Computed values

Formula  Case  Theory  Remark  Core-level Te 3d binding-energy shift (relative to the perfect crystal) [eV]
cadmium telluride  Na(Cd)–H(i), charge 0, atom: Te with 1 H at 1.66 Å and 3 Cd at 2.92 Å, 1.7 Å from the defect  HSE06 ΔSCF on r²SCAN geometries  such values missed their lab check, which had only other elements  0.97